Calculations on chalcopyrite lithium gallium selenide with GGA-PBEsol yield a hole mass (harmonic mean over directions) of 0.431 m_e, a shear modulus (Hill average) of 16.43 GPa, a Young's modulus (Hill average) of 43.26 GPa, an elastic constant C11 of 54.53 GPa, an elastic constant C12 of 26.76 GPa and an elastic constant C13 of 34.96 GPa.

With v2-sregTM, we obtain for a neutral V-on-Rh antisite in V2RhPt [Cmmm] (32-atom cell) a density of states within about 0.4 eV of the Fermi level of 0.953 states/eV per atom.

Calculations on the Mg-Ga compound MgGa [Cmcm, No. 63] with mBEEF yield a density of states within about 0.4 eV of the Fermi level of 0.288 states/eV per atom.

Calculations on the point defect Cu_Au[0] (next to 2 Cu and 6 Sn) in Au-Cu-Sn compound Au₂CuSn₃ [P312, No. 149] (supercell of 36 atoms) with GGA-PBEsol yield a density of states within about 0.4 eV of the Fermi level of 0.374 states/eV per atom.

With r²SCAN, we obtain for the Y-Sc-Rh compound Y₂ScRh₃ [P4/mmm, No. 123] (remark: doubtful) a density of states within about 0.2 eV of the Fermi level of 0.358 states/eV per atom.

With HSE, we obtain for the (101) face of Pd-Bi compound Pd₄Bi₃ [I4/mmm, No. 139] (film thickness 3.5 Å) (remark: doubtful: it includes the strain energy of another functional's geometry) a surface energy of 0.70 J/m2.

Calculations on the point defect Vac_N[0] in scandium zirconium nitride (ScZr₄N) [P-1, No. 2] (supercell of 36 atoms) with r²SCAN yield a density of states within about 0.4 eV of the Fermi level of 0.912 states/eV per atom.

With SevenNet-l3i5 (machine-learned potential), we obtain for Sc₂SbAsO₈ [P-1, No. 2] a transverse speed of sound in a polycrystal of 4.400 km/s and an elastic Debye temperature of 645.2 K.

Calculations on In3Se4 [R-3m] with r2SCAN-L yield a calculated band gap of 0.00 eV. Experimentally, In3Se4 (phase not stated) has an optical gap of 0.55 eV (approximate, self-doped n-type).

With r2SCAN+rVV10, we obtain for Zn substituting for Al in LiAlTe2 [I-42d] (1 in 10) a calculated widest gap near the Fermi level of 2.597 eV and a calculated gap between filled and empty levels of 0.000 eV.

With rMS-RPBEl, we obtain for the point defect Bi_Pr in potassium praseodymium sulfide (KPrS₂) [R-3m, No. 166] (1/7 substitution) a spin polarisation near the Fermi level of 100 %, a net spin moment of the cell of 12 μB and a largest spin moment on one atom of 1.915 μB.

Calculations on the point defect Rb_Ba in double perovskite ReCaBa₂O₆ [Fm-3m, No. 225] (1/8 substitution) with GGA-PBEsol yield a substitution energy of 1.97 eV.

Calculations on a (100) film of HfCuSi2 (about 7 Å thick) with DFT-LDA yield a density of states within about 0.2 eV of the Fermi level of 0.581 states/eV per atom.

Calculations on a neutral O interstitial in HgZn2SSe2 [Pm] (24-atom cell) with PBE0 yield a calculated widest gap near the Fermi level of 2.483 eV and a calculated gap between filled and empty levels of 2.483 eV.

Calculations on Ge₆S₃Se₂Te [Cm, No. 8] with HSE (remark: doubtful: it relaxed to a cell whose proportions differ from the given one's by over 8%) yield a calculated widest gap near the Fermi level of 1.214 eV and a calculated gap between filled and empty levels of 1.214 eV.

With SevenNet-l3i5 (machine-learned potential), we obtain for a neutral vanadium-on-Pt antisite defect (site 1 of 5) in Ta-V-Pt compound TaVPt₁₄ [P4/mmm, No. 123] (32-atom supercell, elemental reference states) a formation energy of -1.79 eV.

Calculations on CsO₄Br [I4₁/amd, No. 141] with r2SCAN+D3(BJ) yield a calculated smallest direct gap of 4.227 eV.

Calculations on a film with its surfaces parallel to the (100) planes of scandium hafnium nitride (Sc₅HfN₄) (slab thickness of about 13 Å, indexed in the ordered cell, Sc atoms nearest the surface replaced with Bi) with GGA-PBEsol yield a work function of 3.88 eV.

With MACE-MPA-0 (machine-learned potential), we obtain for the (100) face of lanthanum platinum rhodium germanide (LaPtRhGe₂) [P4/nmm, No. 129] (film thickness 4.3 Å) a surface energy of 1.00 J/m2.

With GGA-PBEsol, we obtain for the point defect Ge_As in manganese palladium arsenide (MnPd₅As) [P4/mmm, No. 123] (1/4 substitution) a density of states within about 0.4 eV of the Fermi level of 0.367 states/eV per atom, a spin polarisation near the Fermi level of 35.09 %, a net spin moment of the cell of 17.1 μB and a largest spin moment on one atom of 3.980 μB.

Calculations on Te substituting for Cl in Tl2ReCl6 [Fm-3m] (1 in 24) with r²SCAN (remark: not the ground state; doubtful: the cell's symmetry or starting geometry may have kept it from a lower structure) yield a calculated widest gap near the Fermi level of 0.638 eV and a calculated gap between filled and empty levels of 0.000 eV.

Calculations on the (110) face of Au-Al compound Au₂Al [Fm-3m, No. 225] (film thickness 12.7 Å) with rev-vdW-DF2 (remark: doubtful: it includes the strain energy of another functional's geometry) yield a surface energy of 1.08 J/m2.

With GGA-PBEsol, we obtain for the (100) face of Ta-W-Mn compound Ta₂WMn [Pmma, No. 51] (film thickness 8.9 Å) a surface energy of 3.09 J/m2.

With HSE, we obtain for the point defect Ta_Sr in strontium lanthanum copper arsenide (SrLaCu₂As₂) [P-3m1, No. 164] (1/4 substitution) a density of states within about 0.4 eV of the Fermi level of 0.406 states/eV per atom.